Computed values

DFT-PBE run on BaAuSn3 [I4mm], (100) surface finished: work function = 3.6 eV